DFT results

The Bi<sub>Se</sub> defect in a sheet of NbWS<sub>3</sub>Se (1 in 6) was studied in r²SCAN, where its DOS within ~0.4 eV of E<sub>F</sub> equals 0.396 states/eV per atom.